Calculated properties

a-InGaZnO₄ model prepared by cooling at 270 K/ps, O atom (bonded to 2 In and 1 Ga at 1.87 to 2.24 Å), melt-quench model no. 2, without defects by r2SCAN meta-GGA (remark: such values missed their lab check; a learned potential made the glass) → ¹⁷O quadrupolar coupling constant C_Q 4.29 MHz, asymmetry parameter η of the electric field gradient tensor 0.58